formula, symmetry, case, method, remark, result
AlInSe3 quintuple layer of α-In2Se3 type (Se-In-Se-Al-Se from the top), -, "vs. polar structure (tetrahedral metal below), AbCaB phase with octahedral metals and centred middle anion, lattice fixed to that of the polar structure", LDA, not checked against measurements, energy relative to the polar form 133.20 meV per 5-atom cell
amorphous InGaZnO4 generated with a cooling rate of 3 K/ps, -, "O atom (bonded to 2 In and 1 Ga; to 2 In, 1 Ga and 1 Zn without the defect; 1.50 Å from the defect) at interstitial H (charge +1; as a hydroxyl; nearest metals Zn at 2.3 Å, Zn at 2.4 Å, Zn at 2.5 Å, Ga at 2.6 Å and In at 2.9 Å)", HSE06 on r2SCAN geometries, such values missed their lab check; a learned potential made the glass; includes a lasting rearrangement of the glass, quadrupole coupling C_Q of ¹⁷O -3.61 MHz
rutile SnO2, P42/mnm, "Co on Sn's site, charge +1, spin 1, about C2v symmetry, nucleus: O with 1 Co at 1.81 Å and 2 Sn at 2.13 Å, 1.81 Å from the atom with the most spin", r2SCAN on HSE06 geometries, the ground state is unsure, quadrupole coupling eQVzz/h of ¹⁷O -5.91 MHz; net spin on the atom (in its Voronoi cell) 0.101 electrons
hydroxylated monoclinic HfO2 (-111) with terminal and bridging OH densities of 2.3 and 2.3 nm⁻² respectively, -, "reaction OH* + NH3 → NH2* + H2O (surface group's replacement), periodic cell with a 1.31 nm² cross section", RPBE//r2SCAN+rVV10, not checked against measurements, "adsorption energy before reaction (negative if bound) -0.79 eV; reaction energy (from the separated reactants to the separated products) 0.72 eV; reaction energy (from the separated reactants to the separated products, at the best site found) 0.62 eV; reaction energy (from the separated reactants to the adsorbed products, before desorption) 0.47 eV; desorption energy of the gaseous product 0.25 eV"
acid hydrolysis of the Ga–As bond in the GaAs cluster model Ga(OH)2(H2O)-AsH2 by aqueous H3O⁺, -, "1 further explicit water, etchant at 1 mol/L, hydrolysis", ωB97M-V/SMD//B3LYP-D4, "this method missed its lab check; includes the metal's uptake of water; the metal may hold too few waters; with so few waters the separated reactants lie too high, so the etchant seems too reactive", electronic energy of the product complex relative to the separated reactants -62.9 kJ/mol
bare rutile TiO2(110), -, "ordered monolayer of the amine C6H7N (R-NH2 → RNH2*, R = phenyl), 2.61 molecules per nm², 1 per cell", optB88-vdW on rev-vdW-DF2 geometries, not checked against measurements; sensitive to the slab's thickness, "reaction energy per molecule (from the uncoated surface and the gas, negative if favourable) -1.80 eV"
tetragonal (P42/nmc) ZrO2 with Al on 12.5% of the cation sites and compensating vacancies on 3.12% of the O sites, -, "clamped to the polar phase's (111) plane at -2% biaxial strain, in its own lowest orientation, one quasi-random Zr28Al4O62 cell", PBEsol, "not checked against measurements; the tetragonal cell is distorted, and is tetragonal only on average", calculated band gap (counting any defect levels) 3.76 eV
4H-SiC(0001) with a monolayer of H (one on each outermost Si atom), -, "etch step (*C)SiH3 + *Si-H → *C-*Si + SiH4(g), where the two that stay were already bonded before the step (SiH4 leaving, with a neighbour's H; once the site has reacted with 2 H2), periodic slab with a lateral area of 0.98 nm²", transition-state theory on RPBE//r2SCAN+rVV10, r2SCAN+rVV10 missed its lab check on barriers; on the hexagonally stacked one of this polytype's two terraces, log10 of the rate constant of crossing the barrier in s⁻¹ (25 °C) -1.9; log10 of the rate constant of crossing the barrier in s⁻¹ (250 °C) 4.8; log10 of the rate constant of crossing the barrier in s⁻¹ (600 °C) 8.3